According to PBEsol, Sc2Co3Au4 (Fmmm) has a density of electronic states g(E) within roughly 0.4 eV on either side of the Fermi level of 0.764 states/eV per atom, a near-E_F spin polarization of -39.43 % and a highest spin moment of any atom of 1.494 Bohr magnetons.